Simulation summary

At the a collision-limit estimate on PBE0-D3(BJ) level, the gas-phase reaction LaCp2Cl → LaCp2 + Cl (remark: not checked against measurements) shows an upper bound on log10(k∞/s⁻¹) at 200 °C of -41.7, an upper bound on log10(k∞/s⁻¹) at 300 °C of -31.7 and an upper bound on log10(k∞/s⁻¹) at 400 °C of -24.7.

According to a collision-limit estimate on r²SCAN-D4//PBE0-D3(BJ), the gas-phase reaction [MgMe2]2 → 2 MgMe2 (remark: not checked against measurements) has an upper bound on log10(k∞/s⁻¹) at 200 °C of 3.7, an upper bound on log10(k∞/s⁻¹) at 300 °C of 6.0 and an upper bound on log10(k∞/s⁻¹) at 400 °C of 7.5.

According to a collision-limit estimate on ωB97M(2)//PBE0-D3(BJ), the gas-phase reaction GaMe2(hmds) → GaMe2 + hmds (hmds: bis(trimethylsilyl)amido) (remark: not checked against measurements) has an upper bound on log10(k∞/s⁻¹) at 200 °C of -24.7, an upper bound on log10(k∞/s⁻¹) at 300 °C of -16.8 and an upper bound on log10(k∞/s⁻¹) at 400 °C of -11.3.

According to a collision-limit estimate on ωB97M-V//PBE0-D3(BJ), the gas-phase reaction NbCl4I → NbCl4 + I (remark: not checked against measurements; unsure, as CCSD(T) disagrees) has an upper bound on log10(k∞/s⁻¹) at 200 °C of 4.5, an upper bound on log10(k∞/s⁻¹) at 300 °C of 6.6 and an upper bound on log10(k∞/s⁻¹) at 400 °C of 8.1.

According to a collision-limit estimate on ωB97M-V//PBE0-D3(BJ), the gas-phase reaction WCl3(NH2)3 → WCl2(NH2)3 + Cl (remark: not checked against measurements) has an upper bound on log10(k∞/s⁻¹) at 200 °C of -5.8, an upper bound on log10(k∞/s⁻¹) at 300 °C of -1.8 and an upper bound on log10(k∞/s⁻¹) at 400 °C of 1.1.

According to a collision-limit estimate on PBE0-D3(BJ), the gas-phase reaction In(iBu)Cl2 → InCl2 + iBu (remark: not checked against measurements) has an upper bound on log10(k∞/s⁻¹) at 200 °C of -7.1, an upper bound on log10(k∞/s⁻¹) at 300 °C of -2.3 and an upper bound on log10(k∞/s⁻¹) at 400 °C of 1.0.

According to a collision-limit estimate on ωB97M-V//PBE0-D3(BJ), the gas-phase reaction Ga(SiH3)Cl2 → Ga(SiH3)Cl + Cl (remark: not checked against measurements) has an upper bound on log10(k∞/s⁻¹) at 200 °C of -29.2, an upper bound on log10(k∞/s⁻¹) at 300 °C of -21.2 and an upper bound on log10(k∞/s⁻¹) at 400 °C of -15.6.

At the a collision-limit estimate on ωB97M-V//PBE0-D3(BJ) level, the gas-phase reaction Mg(dmae)2 → Mg(dmae) + dmae (dmae: 2-dimethylaminoethoxo) (remark: not checked against measurements) shows an upper bound on log10(k∞/s⁻¹) at 200 °C of -33.3, an upper bound on log10(k∞/s⁻¹) at 300 °C of -23.7 and an upper bound on log10(k∞/s⁻¹) at 400 °C of -17.0.

At the a collision-limit estimate on r²SCAN-D4//PBE0-D3(BJ) level, the gas-phase reaction Hf(vinyl)(OMe)3 → Hf(OMe)3 + vinyl (remark: not checked against measurements) shows an upper bound on log10(k∞/s⁻¹) at 200 °C of -15.9, an upper bound on log10(k∞/s⁻¹) at 300 °C of -9.5 and an upper bound on log10(k∞/s⁻¹) at 400 °C of -5.0.

At the a collision-limit estimate on ωB97M-V//PBE0-D3(BJ) level, the gas-phase reaction CrBr4 → CrBr3 + Br (remark: not checked against measurements; unsure, as CCSD(T) disagrees) shows an upper bound on log10(k∞/s⁻¹) at 200 °C of 0.6, an upper bound on log10(k∞/s⁻¹) at 300 °C of 3.5 and an upper bound on log10(k∞/s⁻¹) at 400 °C of 5.6.

At the a collision-limit estimate on CCSD(T)//PBE0-D3(BJ) level, the gas-phase reaction Cr(CO)5(thf) → Cr(CO)4(thf) + CO (thf: tetrahydrofuran) (remark: not checked against measurements; the program warned about an electronic state) shows an upper bound on log10(k∞/s⁻¹) at 200 °C of 3.8, an upper bound on log10(k∞/s⁻¹) at 300 °C of 6.3 and an upper bound on log10(k∞/s⁻¹) at 400 °C of 8.0.

According to a collision-limit estimate on r²SCAN-D4//PBE0-D3(BJ), the gas-phase reaction TiF4(OH2) → TiF4 + H2O (remark: not checked against measurements) has an upper bound on log10(k∞/s⁻¹) at 200 °C of 10.7, an upper bound on log10(k∞/s⁻¹) at 300 °C of 11.6 and an upper bound on log10(k∞/s⁻¹) at 400 °C of 12.2.

According to a collision-limit estimate on r²SCAN-D4//PBE0-D3(BJ), the gas-phase reaction AsPhCl2 → AsCl2 + Ph (remark: not checked against measurements) has an upper bound on log10(k∞/s⁻¹) at 200 °C of -11.1, an upper bound on log10(k∞/s⁻¹) at 300 °C of -5.8 and an upper bound on log10(k∞/s⁻¹) at 400 °C of -2.1.

At the a collision-limit estimate on ωB97M(2)//PBE0-D3(BJ) level, the gas-phase reaction CrI → Cr + I (remark: not checked against measurements) shows an upper bound on log10(k∞/s⁻¹) at 200 °C of -15.0, an upper bound on log10(k∞/s⁻¹) at 300 °C of -9.9 and an upper bound on log10(k∞/s⁻¹) at 400 °C of -6.4.

At the a collision-limit estimate on PBE0-D3(BJ) level, the gas-phase reaction [Ag(NEt2)]2 → 2 Ag(NEt2) (remark: not checked against measurements) shows an upper bound on log10(k∞/s⁻¹) at 200 °C of -1.1, an upper bound on log10(k∞/s⁻¹) at 300 °C of 2.7 and an upper bound on log10(k∞/s⁻¹) at 400 °C of 5.3.

According to a collision-limit estimate on r²SCAN-D4//PBE0-D3(BJ), the gas-phase reaction AlBr → Al + Br (remark: not checked against measurements) has an upper bound on log10(k∞/s⁻¹) at 200 °C of -33.0, an upper bound on log10(k∞/s⁻¹) at 300 °C of -24.6 and an upper bound on log10(k∞/s⁻¹) at 400 °C of -18.7.

At the a collision-limit estimate on PBE0-D3(BJ) level, the gas-phase reaction TiH(NMe2)3 → TiH(NMe2)2 + NMe2 (remark: not checked against measurements) shows an upper bound on log10(k∞/s⁻¹) at 200 °C of -15.6, an upper bound on log10(k∞/s⁻¹) at 300 °C of -9.4 and an upper bound on log10(k∞/s⁻¹) at 400 °C of -5.0.

At the a collision-limit estimate on r²SCAN-D4//PBE0-D3(BJ) level, the gas-phase reaction Al(SiH3)Cl2 → AlCl2 + SiH3 (remark: not checked against measurements) shows an upper bound on log10(k∞/s⁻¹) at 200 °C of -11.7, an upper bound on log10(k∞/s⁻¹) at 300 °C of -6.4 and an upper bound on log10(k∞/s⁻¹) at 400 °C of -2.8.

At the a collision-limit estimate on ωB97M-V//PBE0-D3(BJ) level, the gas-phase reaction [In(OiPr)]2 → 2 In(OiPr) (remark: not checked against measurements) shows an upper bound on log10(k∞/s⁻¹) at 200 °C of 2.6, an upper bound on log10(k∞/s⁻¹) at 300 °C of 5.6 and an upper bound on log10(k∞/s⁻¹) at 400 °C of 7.7.

According to a collision-limit estimate on ωB97M-V//PBE0-D3(BJ), the gas-phase reaction Mo(iBu)Cl5 → MoCl5 + iBu (remark: not checked against measurements; unsure, as CCSD(T) disagrees; at the collision or kT/h limit) has an upper bound on log10(k∞/s⁻¹) at 200 °C of 13.0 and an upper bound on log10(k∞/s⁻¹) at 300 °C of 13.1.

According to a collision-limit estimate on PBE0-D3(BJ), the gas-phase reaction Y(SMe)3 → Y(SMe)2 + SMe (remark: not checked against measurements) has an upper bound on log10(k∞/s⁻¹) at 200 °C of -21.5, an upper bound on log10(k∞/s⁻¹) at 300 °C of -14.3 and an upper bound on log10(k∞/s⁻¹) at 400 °C of -9.3.

At the a collision-limit estimate on PBE0-D3(BJ) level, the gas-phase reaction AsMe2(nPr) → AsMe2 + nPr (remark: not checked against measurements) shows an upper bound on log10(k∞/s⁻¹) at 200 °C of -8.2, an upper bound on log10(k∞/s⁻¹) at 300 °C of -3.4 and an upper bound on log10(k∞/s⁻¹) at 400 °C of 0.1.

According to a collision-limit estimate on PBE0-D3(BJ), the gas-phase reaction YCp3(NMe3) → YCp3 + NMe3 (remark: not checked against measurements; at the collision or kT/h limit) has an upper bound on log10(k∞/s⁻¹) at 200 °C of 13.0 and an upper bound on log10(k∞/s⁻¹) at 300 °C of 13.1.

At the a collision-limit estimate on r²SCAN-D4//PBE0-D3(BJ) level, the gas-phase reaction Fe(guan)3 → Fe(guan)2 + guan (guan: N,N'-diisopropyl-2-dimethylamidoguanidinato) (remark: not checked against measurements; a ground state's spin is unsure) shows an upper bound on log10(k∞/s⁻¹) at 200 °C of 3.7, an upper bound on log10(k∞/s⁻¹) at 300 °C of 6.9 and an upper bound on log10(k∞/s⁻¹) at 400 °C of 9.2.